According to r2SCAN, Cd₃Hg₂SeTe₄ (R3m, #160) ((10-10) plane strained biaxially by -2.4%, remaining dimensions unchanged) has a total energy per atom referenced to zero strain of 12.25 meV/atom and a half-trace of the in-plane stress tensor (compression negative) of -2.523 GPa.
At the PBEsol level, Li₂ThBr₂I₄ (C2/m, #12) shows a heat of formation of -1.50 eV atom⁻¹.
According to HSE06, YAuP₂ (I-4m2, #119) has a lowest Γ-point phonon frequency excluding acoustic modes (imaginary reported as negative) of -79.23 cm⁻¹.
At the r²SCANh level, BaAgBiSe3 (P21/m) shows a calculated E_g of 1.64 eV.
At the r2SCAN level, Ga₃AlSb₄ (Amm2, #38) (+1.2% uniaxial strain parallel to [001]) shows an atomic volume of 29.1 Å^3/atom.
According to HISS, Fe4Pd5 (I4/mmm) (remark: doubtful: it relaxed to a cell whose proportions differ from the given one's by over 8%) has a total magnetic moment per atom of 1.65 Bohr magnetons per atom.
According to SCAN, Ba2Te3S (P1) (remark: doubtful: it includes the strain energy of another functional's geometry) has a heat of formation of -1.42 eV atom⁻¹.
According to MACE-MPA-0 (machine-learned potential), LiSc₂TaO₆ (R3, #146) (+2.25% equibiaxial strain in (0001)) (remark: without LO-TO splitting) has a top zone-centre optical mode of 711 cm⁻¹.